Simulation summary

## polar orthorhombic Pca21 phase of ZrO2 in which aluminum replaces 12.5% of the cations, filling consecutive cation planes normal to c one at a time, and 3.12% of the oxygen atoms are removed for charge balance, stress-free, Zr28Al4O62 cell
r2SCAN+rVV10 results
remark: the polar phase is strongly distorted
mean Born charge of aluminum: 3.25 e
mean Born charge of zirconium: 5.28 e
mean Born charge of oxygen: -2.59 e